Simulation summary

alpha-quartz SiO2 in P3221, interstitial O, charge -1, spin 1/2, about C1 symmetry, nucleus: O with 2 Si at 1.70 to 1.82 Å, part of the defect and with the most spin
functional: PBEsol on HSE06 geometries
¹⁷O isotropic hyperfine coupling constant: -9.82 MHz
¹⁷O anisotropic HFCC A_aniso (A∥ = A_iso + 2A_aniso): -84.3 MHz
spin-up minus spin-down electron count in the atom's Voronoi cell: 0.512 electrons

m-hafnium oxide, Al-for-Hf substitution paired with an O-site vacancy, charge 0, spin 1/2, on the O site with 3 Hf at a mean 2.08 Å, about C1 symmetry, nucleus: O with 1 Al at 1.84 Å and 2 Hf at 2.04 to 2.14 Å, 4.02 Å from the atom with the most spin
functional: r2SCAN on HSE06 geometries
remark: in a test radical the isotropic part was over 25% off the all-electron value
¹⁷O isotropic hyperfine coupling constant: -12.3 MHz
¹⁷O anisotropic HFCC A_aniso (A∥ = A_iso + 2A_aniso): -1.69 MHz

monoclinic ZrO2 in P21/c, vacancy of O, charge -1, spin 1/2, on the O site with 4 Zr at a mean 2.21 Å, about C1 symmetry, nucleus: O with 3 Zr at 2.02 to 2.11 Å, 2.1 Å from the atom with the most spin
functional: r2SCAN on HSE06 geometries
remark: in a test radical the isotropic part was over 25% off the all-electron value
¹⁷O isotropic hyperfine coupling constant: -3.75 MHz
¹⁷O anisotropic HFCC A_aniso (A∥ = A_iso + 2A_aniso): -2.28 MHz

sapphire (alumina), C-for-Al substitution, charge +3, spin 1, about C1 symmetry, nucleus: O with 4 Al at 1.87 to 2.06 Å, 2.44 Å from the atom with the most spin
functional: r2SCAN on HSE06 geometries
remark: in a test radical the isotropic part was over 25% off the all-electron value
¹⁷O isotropic hyperfine coupling constant: -15.0 MHz
¹⁷O anisotropic HFCC A_aniso (A∥ = A_iso + 2A_aniso): -15.6 MHz

InGaZnO4 in P2/m, Zn on Ga's site next to Zn on Ga's site, Ga and Zn ordered in rows, charge 0, spin 1, about C2h symmetry, nucleus: O with 1 Ga at 1.88 Å and 3 Zn at 1.95 to 2.20 Å, 2.8 Å from the atom with the most spin, mean of 4 alike
functional: HSE06
¹⁷O isotropic hyperfine coupling constant: -1.95 MHz
¹⁷O anisotropic HFCC A_aniso (A∥ = A_iso + 2A_aniso): -3.00 MHz
eQV_zz/h at the ¹⁷O nucleus: 3.81 MHz
electric field gradient asymmetry parameter: 0.69
spin-up minus spin-down electron count in the atom's Voronoi cell: 0.030 electrons
spin-up minus spin-down s occupation in the atom's PAW sphere: 0.001 electrons

zinc oxide, P-for-O substitution, charge 0, spin 1/2, about C1 symmetry, nucleus: O with 4 Zn at 1.96 to 1.98 Å, 3.29 Å from the atom with the most spin
functional: DD-PBE0 on HSE06 geometries
¹⁷O isotropic hyperfine coupling constant: -9.48 MHz
¹⁷O anisotropic HFCC A_aniso (A∥ = A_iso + 2A_aniso): -4.45 MHz
eQV_zz/h at the ¹⁷O nucleus: -0.80 MHz
spin-up minus spin-down electron count in the atom's Voronoi cell: 0.026 electrons